CaMg2P2 (P-3m1), electrons
functional: HSE06 + spin-orbit coupling
max. power factor/τ (T = 300 K): 19 ×10¹⁰ W/(m K² s)
max. power factor/τ (T = 600 K): 48 ×10¹⁰ W/(m K² s)
max. power factor/τ (T = 900 K): 80 ×10¹⁰ W/(m K² s)